LiMg2Ga (space group Fm-3m, #225); revTPSS; density of states within about 0.4 eV of the Fermi level: 0.244 states/eV per atom
SnSi5C4Ge2 (space group P3m1); DFT (PBE); density of states within about 0.4 eV of the Fermi level: 0.169 states/eV per atom